Calculated properties

Calculations on B2NP (space group I-42d) ((110)-plane biaxial strain: +1%) with GFN1-xTB (tight binding) yield a conduction-band effective mass of 0.70 m_e.